Simulation summary

With PBE+D3(BJ), we obtain for a 2D sheet of LaLuGeI₂ (remark: doubtful) an electron affinity of 4.27 eV.
Calculations on a 2D sheet of MoSSe with HSE (remark: doubtful) yield an electron affinity of 3.43 eV.
With HSE, we obtain for a 2D sheet of WSTe (double layer, interlayer rotation 180°, S at the Te top site) (remark: doubtful) an electron affinity of 2.89 eV.
With HSE, we obtain for a 2D sheet of CdCl₂ (cadmium chloride) an electron affinity of 3.56 eV.
Calculations on a 2D sheet of Bi₂Se₂Te (bilayer, 0° twist, Se atop Se) with DFT-LDA yield an electron affinity of 5.06 eV.
Calculations on a 2D sheet of InGaSeTe (two monolayers stacked with a 180° twist, selenium over hollow sites) with r2SCAN+rVV10 (remark: doubtful) yield an electron affinity of 3.60 eV.
Calculations on a 2D sheet of GeSe (germanium selenide) (bilayer, 180° twist, Ge on top of Ge) with r²SCAN (remark: doubtful) yield an electron affinity of 4.50 eV.
With r2SCAN+D3(BJ), we obtain for a 2D sheet of GaSe (gallium selenide) (double layer, interlayer rotation 180°, Se at the Ga top site) an electron affinity of 3.73 eV.
With revTPSS, we obtain for a 2D sheet of BP (boron phosphide) (bilayer, 180° twist, B on top of B) an electron affinity of 4.63 eV.
Calculations on a 2D sheet of BiSbSe₂Te (2L, parallel, top-layer Se over bottom-layer Te) with r2SCAN+D3(BJ) yield an electron affinity of 4.63 eV.
Calculations on a 2D sheet of MoSe₂ (molybdenum diselenide) (untwisted bilayer, Se facing a hollow of the other layer) with HSE06@PBE (remark: doubtful) yield an electron affinity of 3.54 eV.
With HSEsol, we obtain for a sheet of InScSTe2 (two layers, parallel, S over In) (remark: doubtful) an electron affinity of 4.62 eV.